crystal, symmetry, system, method, remark, result, measured
periclase (MgO), -, magnesium–oxygen divacancy, HSE06, -, Eb (isolated defects minus complex) for Fermi energy at the valence band edge 0.88 eV; Eb (isolated defects minus complex) for Fermi energy at mid-gap 1.89 eV; Eb (isolated defects minus complex) for Fermi energy at the conduction band edge 0.12 eV; Eb (isolated defects minus complex) for neutral defects 7.13 eV, -
PbS (100), Pnma, "S-terminated, with Pb beneath, from the bulk band edges", HSE06, -, electron affinity χ 3.54 eV, PbS (Fm-3m): electron affinity 4.6 eV (300 K)
Ba3Y2O6, I4/mmm, H interstitial, DD-RSH-CAM, -, trap level Et − Ev (1+/1-) 3.48 eV; trap depth Ec − Et (1+/1-) 1.85 eV, -
Ca2MgMoO6 (001), P2_1/c, "terminated by 2 O, with MgMo beneath, from the bulk band edges", HSE06, -, ionization potential (IP) 7.63 eV, -
LaV(PO4)2 (101), C2, "terminated by 4 O, with P beneath", r2SCAN+U, -, scalar surface stress ½ Tr f (positive if tensile) 2.5 N/m, -
AuNb4P2S20, C2/c, "(100) surface, ending in 3 S over S", r2SCAN+rVV10, -, E_vac − EF 5.21 eV, -
BaSr2O3, P-3m1, Ba vacancy, r2SCAN with HSE06 band edges, further charges may be stable, "ZPL of the conduction-band-to-defect transition (initial charge state -1) 3.11 eV; reorganisation energy λ for electron capture by a centre of charge -1 0.87 eV; mean phonon energy of the q → q − 1 electron-capture transition with q = -1 36 meV; lower limit of the Huang-Rhys parameter for electron capture at q = -1 24.5; classical activation energy for non-radiative electron capture by a centre of charge -1 1.43 eV; Eem (radiative e⁻ capture, initial charge -1) 2.23 eV", -
pyrite-type SnO2, -, substitutional S impurity at the O site, r2SCAN with HSE06 band edges, further charges may be stable, ZPL (h⁺ capture at q = 0) 1.96 eV; Franck–Condon relaxation energy on hole trapping by the 0 charge state 0.95 eV; average vibrational quantum for hole capture by a center of charge 0 41 meV; lower-bound estimate of the Huang–Rhys parameter S for hole trapping in charge state 0 23.1; classical nonradiative hole-trapping barrier (defect charge 0 before capture) 0.26 eV; vertical emission energy for radiative hole capture by the 0 state 1.00 eV, -
o-P2O5, -, "substitutional S impurity at the O site, site 16b at 0.08 0.31 0.02", r2SCAN with HSE06 band edges, further charges may be stable, number of unpaired spins in charge state +4 0.00; number of unpaired spins in charge state +2 0.00; number of unpaired spins in charge state +1 1; number of unpaired spins in charge state 0 0.00, -
RbBe2(BO3)F2, R-3c, "neutral Be vacancy, Be-rich", r²SCAN, -, unrelaxed defect formation energy 11.43 eV; Δμ_tot 2 Bohr magnetons, -
weberite-type La3TaO7 (101), -, "terminated by a half-occupied layer of O, with O and O beneath", r²SCAN, -, outward relaxation of surface O atoms relative to the slab center -0.44 angstrom, -
ordered Mg0.75Cd0.25Te (210), P-43m, "terminated by a half-occupied layer of Mg, with a half-occupied layer of Te, Mg (out of MgCd) and 2 Te beneath and, on the other side, terminated by Cd (out of MgCd), with a half-occupied layer of Te, a half-occupied layer of Mg and 2 Te beneath", r2SCAN+rVV10, -, mean surface excess energy per unit area 0.52 J/m2; energy of occupied surface states above the valence band maximum 0.29 eV; isotropic part of the mean tensile surface stress 0.0 N/m, -
Ca6In2O (110), Fm-3m, "terminated by a half-occupied layer of Ca, with 2 Ca beneath and, on the other side, terminated by a half-occupied layer of Ca, with Ca2In2O beneath", r²SCAN, -, mean surface excess energy per unit area 0.72 J/m2; isotropic part of the mean tensile surface stress 0.5 N/m, -
Ba3Ga3N5, C2/c, "(001) surface, ending in half a plane of Ba over N", r²SCAN, -, outward relaxation of surface Ba atoms relative to the slab center -0.21 angstrom, -
Ag2MgSiSe3S, Cm, "substitutional F impurity at the S site, in the growth that favours it most", r2SCAN with HSE06 band edges, -, formation energy (EF = Eg/2) 1.70 eV, -
GdZnSn2, P4/nmm, "(112) surface, ending in Sn over Gd2Zn2Sn2", r²SCAN, -, local magnetic moment of the topmost Gd atoms 7.15 Bohr magnetons, -
wurtzite BeTe, P6_3mc, Te vacancy, r2SCAN with HSE06 band edges, further charges may be stable, "spectral width of the emission at T = 300 K (e⁻ capture, initial q = +1) 0.39 eV", -
Na2SO4·8H2O, P-1, "(111) surface, ending in half a plane of O2H2 over NaH2, from the bulk band edges", r2SCAN+rVV10, -, electron affinity χ 1.46 eV, -
PbYb2S4 (001), Pnma, "S-terminated, with S and Pb beneath", r2SCAN+rVV10, -, E_vac − EF 5.03 eV, -
BaCaCrF7, P2/c, "(010) surface, ending in half a plane of F over 2 F, from the bulk band edges", HSE06, -, ionization potential (IP) 8.59 eV, -
GaPoBr, P2_1/c, "native Po interstitial, in the growth that favours it most", r2SCAN+rVV10 with HSE06 band edges, further charges may be stable, formation energy (EF = Eg/2) 2.01 eV, -
Co2TiGe (100), Fm-3m, "TiGe-terminated, with 2 Co beneath and, on the other side, terminated by 2 Co, with TiGe beneath", r²SCAN, -, mean surface excess energy per unit area 2.55 J/m2; isotropic part of the mean tensile surface stress 3.6 N/m, -
YFeF6, C2/m, -, r2SCAN+U+rVV10, -, monolayer thickness between outermost atomic centers 2.55 angstrom; bulk interlayer spacing 3.93 angstrom; nearest atom-pair distance across the interlayer gap 2.69 angstrom, -
BaAs2O6, C2/c, "H interstitial, in the growth that favours it most", r2SCAN with HSE06 band edges, -, formation energy (EF = Eg/2) 0.35 eV, -